Simulation summary

crystal, space group, case, functional, remark, result
Hf3IrAl3Si2, P-62m, "(10-10) surface, 11.3 Å film", optB88-vdW, -, density of states within about 0.2 eV of the Fermi level 0.550 states/eV per atom
cubic Mn2AuS4, "Fd-3m, #227", "neutral Mn-on-Au antisite, 28-atom host supercell", HSE06, -, density of states within about 0.4 eV of the Fermi level 0.287 states/eV per atom; spin polarisation near the Fermi level 98.68 %; net spin moment of the cell 34 μB; largest spin moment on one atom 4.238 μB
(110)-oriented monoclinic Ba2Ca3Ag2 surface, "C2/m, #12", slab thickness = 4.2 Å, PBEsol, -, computed band gap 0.00 eV
orthorhombic SrMgZn2F8, "Cmmm, #65", -, AM05, -, computed widest gap near the Fermi level 4.806 eV; computed gap between filled and empty levels 4.806 eV
(110)-oriented tetragonal Sc4HfPd5 surface, "P4/mmm, #123", slab thickness = 9.2 Å, r2SCAN, -, work function 3.61 eV
(001)-oriented tetragonal Gd2CoAl4Ge2 surface, "I4/mmm, #139", slab thickness = 9.7 Å, r2SCAN, -, work function 2.64 eV
CdHg3SeTe3, R3m, "As substituting for Se, 1 in 4", LDA, doubtful: it includes the strain energy of another functional's geometry, substitution energy 0.94 eV
double perovskite Sr2CoNbO6, "Fm-3m, #225", "neutral Li interstitial, 40-atom host supercell", PBEsol, doubtful, computed widest gap near the Fermi level 0.576 eV